Compound  Space group  Case  Theory  Calculated E_gap [eV]  experiment
AgCs₃  P-6m2, hexagonal  non-spin-polarized  r²SCAN  0.00  -
tetragonal P₂Zn₃  -  start: r²SCAN  GW (G0W0@r²SCAN)  1.21  band gap 1.5 eV (300 K, direct)
AlBRu  Cmcm, orthorhombic  -  HSE06  0.00  -
C₂HfN₄  Pbcn, orthorhombic  start: r²SCAN  GW (G0W0@r²SCAN)  4.89  -